Simulation summary

LDA run on hafnium triselenide, S_Se center (3-fold site) in a sheet, on 1 of 48 sublattice sites (remark: doubtful: it includes the strain energy of another functional's geometry) finished: substitution energy = -0.5 eV
MACE-MPA-0 (machine-learned potential) run on Cu4La2As3P in Amm2, no. 38 finished: shear modulus (Hill average) = 29.31 GPa, Young's modulus (Hill average) = 78.74 GPa, highest zone-centre vibration of the computed cell = 256.7 cm⁻¹, energy of mixing from LaCu2P2 and LaCu2As2 in the I4/mmm structure = -6.539 meV/atom, Poisson's ratio (Hill average) = 0.343, longitudinal speed of sound in a polycrystal = 4.151 km/s
BLYP run on Mo4W5, (100)-oriented film, about 9 Å thick, with cobalt in place of the outermost tungsten finished: density of states within about 0.2 eV of the Fermi level = 0.979 states/eV per atom
r2SCAN+D3(BJ) run on VTiW2O8 in Imm2, no. 44, O_i⁰ center, 36-atom simulation cell, with respect to the elemental phases (remark: doubtful: it includes the strain energy of another functional's geometry) finished: defect formation energy = -1.0 eV